Calculated properties

r²SCAN+U predicts that DyCr(BO3)2 (R-3, No. 148) (remark: 4f moments left out; the magnetic order is undecided) has a total magnetic moment per atom of 0.30 μB/atom.
r²SCAN+U gives Cu15Mg8CoO32 (C2/m, No. 12) (remark: the magnetic order is undecided) a total magnetic moment per atom of 0.04 μB/atom.
r²SCAN+rVV10 predicts that Na4Ba3As4 (Immm, No. 71) has a total magnetic moment per atom of 0.00 μB/atom.
r²SCAN predicts that ordered InTe0.5Se0.5 (Pm, No. 6) has a total magnetic moment per atom of 0.00 μB/atom.
r²SCAN predicts that Cr3Pt12Al (P4/mmm) (remark: the magnetic order is undecided) has a total magnetic moment per atom of 0.55 μB/atom.
r²SCAN gives Sc6AsSe5 (C2/m, No. 12) a total magnetic moment per atom of 0.00 μB/atom.
r²SCAN+rVV10 gives CaTl2 (P63/mmc, No. 194) a total magnetic moment per atom of 0.00 μB/atom.
r²SCAN+rVV10 gives InSbSi2Te6 (R3, No. 146) a total magnetic moment per atom of 0.00 μB/atom.
r²SCAN predicts that Ca3Ag8 (Im-3m) has a total magnetic moment per atom of 0.00 μB/atom.
r²SCAN gives HfNb2Tc (Immm, No. 71) a total magnetic moment per atom of 0.00 μB/atom.
r²SCAN+rVV10 gives half-Heusler LiMgSb (F-43m) a total magnetic moment per atom of 0.00 μB/atom.
r²SCAN gives Sr2Mg2P3 (C2/m, No. 12) a total magnetic moment per atom of 0.00 μB/atom.
r²SCAN predicts that CoTh5Se4 (I4/m) has a total magnetic moment per atom of 0.04 μB/atom.
r²SCAN gives CaMg2F6 (P42/mnm) a total magnetic moment per atom of 0.00 μB/atom.
r²SCAN+rVV10 gives NaPb3Cl7 (Cmcm) a total magnetic moment per atom of 0.00 μB/atom.
r²SCAN predicts that Mg2CdZn2S5 (I-4m2, No. 119) has a total magnetic moment per atom of 0.00 μB/atom.